At the r2SCAN meta-GGA level, a Zn atom (bonded to 4 O; 2.35 Å from the defect) at an O vacancy holding two H (charge +2; as one H on metal and a hydroxyl; the missing O was bonded to 1 In and 3 Zn; nearest metals Zn at 1.9 Å, Zn at 2.0 Å, In at 2.2 Å, Zn at 2.2 Å and Zn at 2.8 Å) in amorphous In-Zn-O with In:Zn = 1:2 (remark: not checked against measurements; a learned potential made the glass; without the cell's charged background, about 0.2 eV higher per unit of positive charge; with the core hole its sign may differ) shows a Zn 1s BE shift (initial state only) vs. mean Zn BE of the defect-free film of 0.03 eV and an initial-state zinc 1s core-electron binding energy minus that of the same atom without the defect of 0.18 eV.